Simulation summary

## Nb deposited on BAs (110)
r2SCAN results
interfacial energy: 0.314 J/m2

## CoSi2 on CdS(0001)
r2SCAN results
interfacial energy: 1.51 J/m2

## WGe2 deposited on Si (001)
r2SCAN results
interfacial energy: 1.14 J/m2

## ZrSi2 deposited on Si (110), with segregated Se
r2SCAN results
interfacial energy: 0.908 J/m2

## Au deposited on InP (001)
r2SCAN results
interfacial energy: 0.418 J/m2

## TaSi2 deposited on Si (110)
r2SCAN results
interfacial energy: 1.58 J/m2

## NiSi on InGaP2(110)
r2SCAN results
interfacial energy: 1.13 J/m2

## YAs deposited on AlP (110)
r2SCAN results
interfacial energy: 0.815 J/m2

## Mo3Si deposited on InP (001)
r2SCAN results
interfacial energy: 0.973 J/m2

## Lu deposited on InAlP2 (001)
r2SCAN results
interfacial energy: -2.38 J/m2

## Ag deposited on Si (110)
r2SCAN results
interfacial energy: 0.919 J/m2

## CoSi2 deposited on Si (111)
r2SCAN results
interfacial energy: 0.641 J/m2

## Tb on AlGaSb2(001)
r2SCAN results
interfacial energy: -2.68 J/m2

## TaB2 deposited on CdS (0001)
r2SCAN results
interfacial energy: 0.180 J/m2

## V3Ge deposited on Ge (001)
r2SCAN results
interfacial energy: 1.04 J/m2

## LaSi deposited on InP (001)
r2SCAN results
interfacial energy: -0.937 J/m2

## TaC deposited on GaAs (001)
r2SCAN results
interfacial energy: 1.44 J/m2

## Ni deposited on SiGe (001)
r2SCAN results
interfacial energy: -0.876 J/m2

## Tm on Ga2AsSb(001)
r2SCAN results
interfacial energy: -3.43 J/m2

## HfB2 deposited on AlAs (110)
r2SCAN results
interfacial energy: 2.02 J/m2

## Sm deposited on GaP (110)
r2SCAN results
interfacial energy: -2.55 J/m2

## Cr deposited on AlGaSb2 (001)
r2SCAN results
interfacial energy: 1.50 J/m2

## Nb on CdSe(000-1)
r2SCAN results
interfacial energy: 0.0644 J/m2

## Li on AlGaAs2(001)
r2SCAN results
interfacial energy: -2.17 J/m2

## Ru on Si(001)
r2SCAN results
interfacial energy: -0.498 J/m2

## TiAl deposited on InP (001)
r2SCAN results
interfacial energy: 0.0874 J/m2

## Er3Si5 deposited on Ge (111)
r2SCAN results
interfacial energy: -0.0974 J/m2

## K on GaSb(110)
r2SCAN results
interfacial energy: -0.629 J/m2

## Sb deposited on Si (001)
r2SCAN results
interfacial energy: 0.512 J/m2

## ScAs deposited on InAlAs2 (001)
r2SCAN results
interfacial energy: 1.22 J/m2

## Tb deposited on ZnTe (110)
r2SCAN results
interfacial energy: -2.33 J/m2

## In deposited on InGaAs2 (110)
r2SCAN results
interfacial energy: 0.346 J/m2